Computed values

At the TASK level, Sn2PtS4Se2 (space group P3m1) shows a direction-averaged hole mass m$_h$ (harmonic mean) of 1.568 m_0. At the PBEsol level, KLiGeCl$_6$ (space group F$\bar{4}$3m, No. 216) (remark: doubtful) shows a direction-averaged hole mass m$_h$ (harmonic mean) of 1.246 m_0. According to LMBJ, SnPt2Se6 (space group C2/m) has a direction-averaged hole mass m$_h$ (harmonic mean) of 0.409 m_0. At the AK13 level, Ca4BiTe2Cl (space group I4/mmm) shows a direction-averaged hole mass m$_h$ (harmonic mean) of 0.825 m_0.